Simulation summary

Crystal & Space group & Theory & Remark & Logarithmic volume derivative of the magnetic moment & Bulk modulus under hydrostatic loading [GPa] \\
\hline
CFe$_3$Ga & R$\bar{3}$m & r2SCAN & - & 1.16 & 155 \\
CoPt$_9$Zn$_2$ & P4/mmm & r2SCAN & - & 0.33 & 240 \\
P$_2$SeY$_4$ & R$\bar{3}$m & r²SCAN+rVV10 & - & -0.19 & 71.9 \\
NbTe2 & Fmm2 & r²SCAN+rVV10 & - & 2.09 & 23.4 \\
IrN$_2$Sr$_2$ & I4/mmm & r2SCAN & - & 1.09 & 74.7 \\
Ga$_3$Y$_4$Zn & Pmm2 & r2SCAN & - & -1.23 & 68.6 \\
Ni$_5$Se$_2$Si & I4/mmm & r²SCAN+rVV10 & - & 2.88 & 55.3 \\
CuIn$_4$Y$_5$ & P4/mmm & r2SCAN & - & -0.06 & 63.2 \\
B$_2$Hf$_2$V & P4/mbm & r2SCAN & - & 0.96 & 186 \\
B$_4$CrLu & Pbam & r2SCAN & - & 2.31 & 210 \\
Tb5Tl3 & I4/mcm & r2SCAN & 4f moments left out & 0.19 & 53.4 \\
CrV$_6$W$_5$ & Immm & r2SCAN & - & 6.93 & 225 \\
MnPt$_3$Sn$_4$Sr$_2$ & P$\bar{4}$m2 & r2SCAN & - & 0.38 & 85.2 \\
FeMoSc & Imma & r2SCAN & - & 1.59 & 126 \\
Al$_5$NiRh$_6$ & Cmmm & r2SCAN & - & 0.92 & 214 \\
LaO$_3$Pd & R$\bar{3}$c & r2SCAN & - & 0.73 & 173 \\